Compound & Symmetry & Case & Theory & Remark & Result \\
\hline
SiO$_2$(101) (α-cristobalite, single SiOH: 4.9 nm⁻²) & - & O atom (in Cl2HHfO2; bonded to H, O and Hf) of the adsorbed product of the step O-HfCl3* + H2O2 → O-HfCl2(OOH)* + HCl (earlier: HfCl4 binds at O-H and loses Cl as HCl), coverage = 0.61/nm2 & r2SCAN ΔSCF on r2SCAN+rVV10 geometries & its lab check passed, but had no case like this; the product may have lower forms; less sure, as electrons probably drifted into a level that the hole pulls down & binding energy E$_b$ of the oxygen 1s level with respect to the vacuum level of the surface without adsorbates (calibrated to one measured line) 540.91 eV; binding energy offset of the oxygen 1s photoemission peak from the substrate's own peak 2.94 eV; core-hole screening contribution to the O 1s BE shift relative to the substrate signal -0.03 eV \\
monoclinic HfO2 & P21/c & interstitial Ag, in the growth that favours it most, with chemical potentials relative to the elements of 0 eV for Ag & r2SCAN with HSE06 band edges & a lower state may be missing; an unsure finite-size correction; not checked against measurements & E$_f$(q = +3, E$_F$ = E$_{VBM}$) -1.17 eV \\
bare anatase TiO2(101) & - & etch step *Ti + *OH + HF(g) → *Ti-F + H2O(g) (HF turning OH into H2O; once the site has reacted with 1 HF), 1.16 nm² cell & ωB97M-V//r2SCAN+rVV10 & not checked against measurements; other bonds change too & ΔE (separated reactants → separated products, best site) -0.26 eV \\
amorphous oxide with a metal composition of In:Ga:Zn = 2:1:1 & - & O atom (bonded to 3 In and 1 Ga; 3.10 Å from the defect) at an O vacancy holding two H (charge +2; as one H on metal and a hydroxyl; the missing O was bonded to 3 In; nearest metals In at 1.9 Å, In at 2.1 Å, In at 2.3 Å, In at 3.1 Å and Ga at 3.3 Å) & r²SCAN & not checked against measurements; a learned potential made the glass; without the cell's charged background, about 0.2 eV higher per unit of positive charge; with the core hole its sign may differ & initial-state ΔBE(O 1s) vs. the O mean in the defect-free film 0.24 eV; initial-state ΔBE(O 1s) vs. the same atom without the defect 0.04 eV \\